{"compound": "Sr2SnO3F2", "space_group": "P4/nmm", "method": "SevenNet-l3i5 (machine-learned potential)", "shear modulus (VRH average) [GPa]": 23.17, "modulus of elasticity (Hill average) [GPa]": 63.61, "elastic constant C11 [GPa]": 144.8, "elastic constant C12 [GPa]": 62.65, "elastic constant C13 [GPa]": 55.43, "elastic constant C33 [GPa]": 117.3}
{"compound": "lithium strontium orthosilicate", "space_group": "I4̄2m, no. 121", "method": "HSE06 hybrid DFT", "formation energy from the elements [eV/atom]": -2.79}
{"compound": "CaCoPtO₆", "space_group": "P312, no. 149", "system": "same cell size and shape as CaIrPtO₆", "method": "PET-OMat-S (machine-learned potential)", "remark": "without LO-TO splitting", "maximum zone-center phonon frequency (no LO-TO splitting) [cm-1]": 588}
{"compound": "Ca2Rh3Cd", "space_group": "R-3m", "method": "HSE06 hybrid DFT", "incompressibility [GPa]": 105}
{"compound": "Ba₂CaGeTe₄", "space_group": "P2/m, no. 10", "method": "SevenNet-l3i5 (machine-learned potential)", "formation energy from the elements [eV/atom]": -1.28}
{"compound": "Ni2AuSn2", "space_group": "P3m1", "system": "at 9 GPa", "method": "HSE06 hybrid DFT", "lowest zone-centre optic mode frequency (negative when imaginary) [cm-1]": 84.67}
{"compound": "LaPtGe2Si", "space_group": "I4mm", "method": "r2SCAN meta-GGA", "V/N [Å^3/atom]": 19.6}
{"compound": "Li₂TlGaTe₄", "space_group": "I4̄, no. 82", "system": "+1% strain applied along the [001] axis", "method": "r2SCAN meta-GGA", "remark": "without LO-TO splitting", "maximum zone-center phonon frequency (no LO-TO splitting) [cm-1]": 330}
{"compound": "ZrTiPd", "space_group": "P4/nmm, no. 129", "method": "BLYP", "formation energy from the elements [eV/atom]": -0.46}
{"compound": "Cs2Na2OI2", "space_group": "I4/mmm", "method": "r²SCAN+D3(BJ)", "Γ-point frequency of the computational cell's topmost phonon branch [cm-1]": 297.0}
{"compound": "NaCaCdP", "space_group": "F4̄3m, no. 216", "method": "SCAN+rVV10", "V/N [Å^3/atom]": 22.7}
{"compound": "Mg2SnSiN4", "space_group": "I-42m", "method": "r2SCAN meta-GGA", "cell length a [Å]": 4.512, "unit cell dimension c [Å]": 9.473, "theoretical density [g/cm3]": 4.330, "mean nearest-neighbour distance [Å]": 1.880, "minimum first-shell distance around Si [Å]": 1.766, "maximum first-shell bond length around silicon [Å]": 1.766}
{"compound": "Y₂SiMoO₈", "space_group": "I4̄, no. 82", "system": "under biaxial strain of -1.2% in the (001) plane", "method": "SevenNet-0+D3(BJ) (machine-learned potential)", "total energy per atom referenced to zero strain [meV atom⁻¹]": 3.058, "average in-plane stress (tensile positive) [GPa]": -3.519}
{"compound": "Ga₃AlN₂As₂", "space_group": "Fmm2, no. 42", "method": "DFT-LDA", "V/N [Å^3/atom]": 15.9}
{"compound": "Tl2SnTe", "space_group": "I-42d", "method": "r2SCAN meta-GGA", "lowest zone-centre optic mode frequency (negative when imaginary) [cm-1]": 16.82}
{"compound": "B3 beryllium selenide", "system": "under biaxial strain of -0.5% in the (001) plane", "method": "r2SCAN meta-GGA", "theoretical density [g/cm3]": 4.275, "mean nearest-neighbour distance [Å]": 2.231, "minimum first-shell distance around Be [Å]": 2.231, "maximum first-shell bond length around beryllium [Å]": 2.231, "strain along the (001) plane normal [%]": 0.384, "experiment": "unstrained BeSe (F-43m): density = 4.32 g/cm³"}
{"compound": "Mg₂CdHg₂Te₅", "space_group": "R3m, no. 160", "method": "DFT (PBEsol)", "electron band mass [mₑ]": 0.05}
{"compound": "VMoP₂", "space_group": "Pmc2₁, no. 26", "method": "r²SCAN+SOC", "calculated E_gap [eV]": 0.00}
{"compound": "W₂GeSi₃", "space_group": "Amm2, no. 38", "method": "HSE06 hybrid DFT", "DOS within ~0.2 eV of EF [states/eV per atom]": 0.058}
{"compound": "NaLiRaSnSe₄", "space_group": "I4̄, no. 82", "method": "AM05+SOC", "calculated E_gap [eV]": 1.90}
{"compound": "Ca₄NAsTe", "space_group": "Cmcm, no. 63", "method": "HSE06 hybrid DFT", "calculated lowest direct bandgap [eV]": 1.861}
{"compound": "BaCaLa₂Rh", "space_group": "P4/mmm, no. 123", "method": "LAK", "DOS within ~0.2 eV of EF [states/eV per atom]": 0.823}
{"compound": "RbCsGaF₅", "space_group": "Pmmm, no. 47", "method": "DFT-LDA", "formation energy from the elements [eV/atom]": -2.98}
{"compound": "zinc blende ZnS", "system": "[110], [001] shear strain component = +2.25%", "method": "AK13", "calculated lowest direct bandgap [eV]": 3.664, "experiment": "unstrained ZnS (zinc blende, F-43m): band gap = 3.68 eV (direct, bulk)"}